First-principles data

Crystal; Method; Result
O on Pt(111) under -1% strain; r2SCAN (our DFT code, four layers); "O adsorption energy at 1/4 ML coverage -1.11 eV; E_ads(O) from 1/4 to 1/2 ML -0.521 eV; ΔΦ at 1/4 ML 0.07 eV; surface-normal vibrational wavenumber of O at 1/4 ML 480 cm-1"
O adsorbed on the V/Tc/V(110) sandwich structure; HSE06 (VASP); "O adsorption energy at 1/4 ML coverage -5.61 eV; E_ads(O) from 1/4 to 1/2 ML -4.60 eV; ΔΦ at 1/4 ML -0.19 eV"
O adsorbed on monolayer Pd on Ru(0001) under +3% strain; the mean of r2SCAN and BEEF-vdW; "O adsorption energy at 1/4 ML coverage -0.826 eV; E_ads(O) from 1/4 to 1/2 ML -0.377 eV; differential O adsorption energy from 1/2 to 1 ML 0.831 eV; ΔΦ at 1/4 ML 0.92 eV; surface-normal vibrational wavenumber of O at 1/4 ML 426 cm-1; swap energy of the two topmost layers of the oxygen-covered surface -0.032 eV per atom"
oxygen on Th(111); RPA (VASP); "O adsorption energy at 1/4 ML coverage -4.90 eV; E_ads(O) from 1/4 to 1/2 ML -5.00 eV; differential O adsorption energy from 1/2 to 1 ML -5.00 eV"
oxygen on Ru(0001) at -2.5% strain; r2SCAN (our DFT code); "O adsorption energy at 1/4 ML coverage -2.91 eV; E_ads(O) from 1/4 to 1/2 ML -2.31 eV; differential O adsorption energy from 1/2 to 1 ML -1.60 eV; ΔΦ at 1/4 ML 0.32 eV"
O on V(110) under +3% strain; PET-MAD (a learned potential); "O adsorption energy at 1/4 ML coverage -6.42 eV; E_ads(O) from 1/4 to 1/2 ML -5.89 eV; differential O adsorption energy from 1/2 to 1 ML -4.98 eV; surface-normal vibrational wavenumber of O at 1/4 ML 518 cm-1"
oxygen on Pd(111) at -4.5% strain; HSE06 (VASP); "O adsorption energy at 1/4 ML coverage -0.557 eV; ΔΦ at 1/4 ML 0.59 eV"
O adsorbed on monolayer Ti on Os(0001); PET-MAD (a learned potential); "O adsorption energy at 1/4 ML coverage -6.33 eV; E_ads(O) from 1/4 to 1/2 ML -6.25 eV; differential O adsorption energy from 1/2 to 1 ML -5.70 eV; surface-normal vibrational wavenumber of O at 1/4 ML 541 cm-1"
oxygen on a monolayer of Be on Co(0001) at -4.5% strain; r2SCAN (VASP); "O adsorption energy at 1/4 ML coverage -4.25 eV; E_ads(O) from 1/4 to 1/2 ML -4.63 eV; differential O adsorption energy from 1/2 to 1 ML -3.81 eV; surface-normal vibrational wavenumber of O at 1/4 ML 428 cm-1"
O on Al(111) under +0.5% strain; BEEF-vdW (VASP, free layers: 2, k points: 12, layers: 4); "O adsorption energy at 1/4 ML coverage -4.31 eV; E_ads(O) from 1/4 to 1/2 ML -4.67 eV; differential O adsorption energy from 1/2 to 1 ML -4.91 eV; ΔΦ at 1/4 ML 0.01 eV; surface-normal vibrational wavenumber of O at 1/4 ML 366 cm-1"
oxygen on a monolayer of Pd on Mo on Pd(111) at +2% strain; PET-MAD (a learned potential); "O adsorption energy at 1/4 ML coverage -1.54 eV; E_ads(O) from 1/4 to 1/2 ML -0.952 eV; differential O adsorption energy from 1/2 to 1 ML 0.176 eV; surface-normal vibrational wavenumber of O at 1/4 ML 390 cm-1"
chemisorbed oxygen on Rh/Ru(0001) capped with one monolayer of Ru (+1% strain); the mean of r2SCAN and BEEF-vdW; "O adsorption energy at 1/4 ML coverage -2.93 eV; E_ads(O) from 1/4 to 1/2 ML -2.49 eV; differential O adsorption energy from 1/2 to 1 ML -1.84 eV; ΔΦ at 1/4 ML 0.23 eV; surface-normal vibrational wavenumber of O at 1/4 ML 465 cm-1; swap energy of the two topmost layers of the oxygen-covered surface 0.050 eV per atom"
chemisorbed oxygen on Rh/Al(111) capped with one monolayer of Al (-4.5% strain); r2SCAN (our DFT code, four layers); "O adsorption energy at 1/4 ML coverage -4.52 eV; E_ads(O) from 1/4 to 1/2 ML -4.51 eV"
O adsorbed on monolayer Ti on Mo(110) under -1.8% strain; r2SCAN (our DFT code, free layers: 2, k points: 12, layers: 4, vacuum ang: 18); "O adsorption energy at 1/4 ML coverage -5.95 eV; E_ads(O) from 1/4 to 1/2 ML -5.35 eV; differential O adsorption energy from 1/2 to 1 ML -4.54 eV; ΔΦ at 1/4 ML -0.14 eV; surface-normal vibrational wavenumber of O at 1/4 ML 509 cm-1"
oxygen on a monolayer of Zn on Os(0001); r2SCAN (our DFT code); "O adsorption energy at 1/4 ML coverage -2.12 eV; ΔΦ at 1/4 ML 0.47 eV; surface-normal vibrational wavenumber of O at 1/4 ML 379 cm-1"
oxygen adsorbed on Ir(111); the mean of r2SCAN and BEEF-vdW; "O adsorption energy at 1/4 ML coverage -1.59 eV; E_ads(O) from 1/4 to 1/2 ML -1.30 eV; differential O adsorption energy from 1/2 to 1 ML -0.33 eV; ΔΦ at 1/4 ML 0.24 eV; surface-normal vibrational wavenumber of O at 1/4 ML 487 cm-1; swap energy of the two topmost layers of the oxygen-covered surface 0.00 eV per atom"
O on Rh(111) under +1% strain; PET-MAD (a learned potential); "O adsorption energy at 1/4 ML coverage -3.02 eV; E_ads(O) from 1/4 to 1/2 ML -2.48 eV; differential O adsorption energy from 1/2 to 1 ML -1.46 eV; surface-normal vibrational wavenumber of O at 1/4 ML 504 cm-1"
O adsorbed on monolayer Co on Os(0001) under -3% strain; the mean of r2SCAN and BEEF-vdW; "O adsorption energy at 1/4 ML coverage -2.97 eV; E_ads(O) from 1/4 to 1/2 ML -2.32 eV; differential O adsorption energy from 1/2 to 1 ML -1.71 eV; swap energy of the two topmost layers of the oxygen-covered surface 0.29 eV per atom"
oxygen on Re(0001) at -1% strain; HSE06 (our DFT code, free layers: 2, k points: 12, layers: 4); "O adsorption energy at 1/4 ML coverage -3.66 eV; E_ads(O) from 1/4 to 1/2 ML -3.48 eV; ΔΦ at 1/4 ML 0.08 eV"
O adsorbed on monolayer Pd on Os(0001) under -3% strain; r2SCAN (VASP); "O adsorption energy at 1/4 ML coverage -1.00 eV; E_ads(O) from 1/4 to 1/2 ML 0.0972 eV; differential O adsorption energy from 1/2 to 1 ML 1.34 eV; ΔΦ at 1/4 ML 1.16 eV; surface-normal vibrational wavenumber of O at 1/4 ML 483 cm-1"
O adsorbed on the Os/Rh/Os(0001) sandwich structure; BEEF-vdW (VASP); "O adsorption energy at 1/4 ML coverage -2.67 eV; E_ads(O) from 1/4 to 1/2 ML -2.17 eV; ΔΦ at 1/4 ML -0.0043 eV; surface-normal vibrational wavenumber of O at 1/4 ML 491 cm-1"
oxygen on Co(0001) at +4% strain; the mean of r2SCAN and BEEF-vdW; "O adsorption energy at 1/4 ML coverage -2.77 eV; E_ads(O) from 1/4 to 1/2 ML -2.00 eV; ΔΦ at 1/4 ML 0.60 eV; surface-normal vibrational wavenumber of O at 1/4 ML 463 cm-1; swap energy of the two topmost layers of the oxygen-covered surface 0.00 eV per atom"
chemisorbed oxygen on Rh/Re(0001) capped with one monolayer of Re (-1% strain); the mean of r2SCAN and BEEF-vdW; "O adsorption energy at 1/4 ML coverage -3.50 eV; E_ads(O) from 1/4 to 1/2 ML -3.29 eV; differential O adsorption energy from 1/2 to 1 ML -3.01 eV; ΔΦ at 1/4 ML -0.13 eV; surface-normal vibrational wavenumber of O at 1/4 ML 531 cm-1; swap energy of the two topmost layers of the oxygen-covered surface 0.31 eV per atom"
O on Ag(111) under +0.6% strain; PET-MAD (a learned potential); "O adsorption energy at 1/4 ML coverage -1.47 eV; E_ads(O) from 1/4 to 1/2 ML -0.245 eV; differential O adsorption energy from 1/2 to 1 ML 1.07 eV; surface-normal vibrational wavenumber of O at 1/4 ML 364 cm-1"